Calculated properties

Calculations on a substitutional Os impurity at the Fe site (Os_Fe) (site 2 of 3) in Fe5Hf6Ni (C2/m) (1 out of 10) with EV93 yield a density of states within about 0.4 eV of the Fermi level of 0.631 states/eV per atom.
Calculations on a substitutional Pt impurity at the Pd site (Pt_Pd) (site 1 of 2) in CoFe2Pd (P4/mmm) (8.33% Pt-doped) with DFT-r2SCAN yield a density of states within about 0.4 eV of the Fermi level of 0.563 states/eV per atom, a spin polarisation near the Fermi level of -56.86 %, a net spin moment of the cell of 98.13 μB and a largest spin moment on one atom of 3.221 μB.
Calculations on Au substituting for Co (site 1 of 5) in Fe3Co5 (P3m1) (20% Au) with SCAN yield a density of states within about 0.4 eV of the Fermi level of 0.869 states/eV per atom, a spin polarisation near the Fermi level of -67.91 % and a largest spin moment on one atom of 2.897 μB.
Calculations on CP3Se3Y8 (R-3m) with DFT-HSE06 yield a density of states within about 0.4 eV of the Fermi level of 0.388 states/eV per atom.
Calculations on a neutral Y interstitial (Y_i) in CFe2Ge2ScY (Cm) (simulation box of 28 atoms) with r2SCAN+rVV10 yield a density of states within about 0.4 eV of the Fermi level of 0.527 states/eV per atom.
Calculations on a neutral Se vacancy in TaMoS3Se (P-3m1) (36-atom cell) with r2SCAN+rVV10 yield a density of states within about 0.4 eV of the Fermi level of 0.276 states/eV per atom.
Calculations on a substitutional Bi impurity at the Sn site (Bi_Sn) (site 3 of 3) in MgPt2Sn3Sr2 (Cm) (1 out of 12) with WC yield a density of states within about 0.4 eV of the Fermi level of 0.390 states/eV per atom.
Calculations on a substitutional Fe impurity at the Ir site (Fe_Ir) in IrNi5Rh2 (I4/mmm) (1 out of 4) with DFT-PBEsol yield a density of states within about 0.4 eV of the Fermi level of 1.599 states/eV per atom, a spin polarisation near the Fermi level of -20.32 %, a net spin moment of the cell of 15.54 μB and a largest spin moment on one atom of 2.706 μB.
With DFT-HSE06, we obtain for Mg4SrZn (Pmma) a density of states within about 0.4 eV of the Fermi level of 0.431 states/eV per atom.
Calculations on Sc4SbTe3 (C2/m) with r2SCAN+D3(BJ)+SOC yield a density of states within about 0.4 eV of the Fermi level of 0.685 states/eV per atom.
Calculations on Ir2PdSc4Zn (R-3m) with r2SCAN+SOC yield a density of states within about 0.4 eV of the Fermi level of 0.501 states/eV per atom.
With DFT-PBEsol, we obtain for NbSbZr (Fmmm) a density of states within about 0.4 eV of the Fermi level of 0.556 states/eV per atom, a shear modulus (Hill average) of 42.28 GPa, a Young's modulus (Hill average) of 115.2 GPa, a Poisson's ratio (Hill average) of 0.362, a longitudinal speed of sound in a polycrystal of 4.875 km/s and a transverse speed of sound in a polycrystal of 2.267 km/s.
Calculations on a substitutional Ga impurity at the In site (Ga_In) in In2Pt (Fm-3m) (3.85% Ga-doped) with optB88-vdW yield a density of states within about 0.4 eV of the Fermi level of 0.385 states/eV per atom.
Calculations on a neutral Al-on-Hf antisite in Hf3Au2CuAl3 (P31m) (27-atom cell) with DFT-HSE06 yield a density of states within about 0.4 eV of the Fermi level of 0.291 states/eV per atom.
With DFT-HSE06, we obtain for Y3Ag3Al7Ge (Cm) (close pair) a density of states within about 0.4 eV of the Fermi level of 0.322 states/eV per atom.
With r2SCAN+D3(BJ), we obtain for Ge substituting for Si (site 3 of 3) in PtPdSi (Pm) (1 in 12) a density of states within about 0.4 eV of the Fermi level of 0.207 states/eV per atom.
With HSE03, we obtain for Mn substituting for Mg in MgCu5 (P6/mmm) (1 in 6) a density of states within about 0.4 eV of the Fermi level of 0.280 states/eV per atom, a spin polarisation near the Fermi level of -0.89 %, a net spin moment of the cell of 4.609 μB and a largest spin moment on one atom of 4.661 μB.
Calculations on a substitutional Cr atom (Cr_Mn) in manganese (Fm-3m) (1 out of 27) with DFT-PBEsol yield a density of states within about 0.4 eV of the Fermi level of 1.421 states/eV per atom.
Calculations on a substitutional Pb impurity at the Sb site (Pb_Sb) in Ag2SbSnTe4 (P2/m) (1 out of 4) with DFT-PBEsol (remark: doubtful) yield a density of states within about 0.4 eV of the Fermi level of 0.366 states/eV per atom.
With DFT-PBEsol, we obtain for a neutral Ti-on-vanadium antisite defect (Ti_V) in O5SrTiV (C2/c) (simulation box of 32 atoms) a density of states within about 0.4 eV of the Fermi level of 0.344 states/eV per atom, a spin polarisation near the Fermi level of 52.81 % and a net spin moment of the cell of 2.958 μB.
With optB88-vdW, we obtain for a substitutional Hf impurity at the W site (Hf_W) in N3Ta2W (P3) (1 out of 6) a density of states within about 0.4 eV of the Fermi level of 0.334 states/eV per atom.
Calculations on Ca3GeIn3Pd2 (P31m) with r2SCAN+rVV10 yield a density of states within about 0.4 eV of the Fermi level of 0.383 states/eV per atom.
With DFT (LDA), we obtain for a neutral Al-on-Ti antisite defect (Al_Ti) (next to 4 Al, 6 Nb and 4 Ti) in Al2Nb2Ti3 (R-3m) (simulation box of 28 atoms) a density of states within about 0.4 eV of the Fermi level of 1.018 states/eV per atom.
With DFT-PBEsol, we obtain for a neutral Ni interstitial (Ni_i) in As4Ca2NiPd3 (P-4m2) (simulation box of 30 atoms) a density of states within about 0.4 eV of the Fermi level of 0.490 states/eV per atom.
With DFT-r2SCAN, we obtain for a neutral Ti-on-Zn antisite in Ti6ZnAs2 (P31m) (54-atom cell) a density of states within about 0.4 eV of the Fermi level of 0.728 states/eV per atom.
With DFT-r2SCAN, we obtain for Ba2O6RuTi (P4/mmm) a density of states within about 0.4 eV of the Fermi level of 0.173 states/eV per atom, a spin polarisation near the Fermi level of -50.74 % and a largest spin moment on one atom of 1.116 μB.
Calculations on a substitutional Al impurity at the Si site (Al_Si) in CoSiZr (P4/nmm) (1 out of 8) with r2SCAN+rVV10 yield a density of states within about 0.4 eV of the Fermi level of 0.650 states/eV per atom.
With DFT-PBEsol, we obtain for a substitutional Al impurity at the Ga site (Al_Ga) (next to 1 Ga and 3 Ir) in Ga3IrSc3 (C2/m) (1 out of 18) a density of states within about 0.4 eV of the Fermi level of 0.708 states/eV per atom.
Calculations on a substitutional As impurity at the Si site (As_Si) in Co2CuSi2 (P4/mbm) (1 out of 12) with DFT-PBEsol yield a density of states within about 0.4 eV of the Fermi level of 0.348 states/eV per atom.
Calculations on Pd substituting for Zr in Zr3O (P6322) (1 in 18) with DFT-HSE06 yield a density of states within about 0.4 eV of the Fermi level of 0.440 states/eV per atom.
Calculations on a neutral Pt vacancy (4-fold site) in LaPt4Zn2Al (R-3m) (32-atom cell) with DFT-r2SCAN yield a density of states within about 0.4 eV of the Fermi level of 0.395 states/eV per atom.
Calculations on Cu6Ru6Nb3Ir (P3m1) with DFT-PBEsol yield a density of states within about 0.4 eV of the Fermi level of 0.670 states/eV per atom and an energy of mixing from Cu3Ru3Ir2 and Cu3Ru3Nb2 in the P-3m1 structure of 19.72 meV/atom.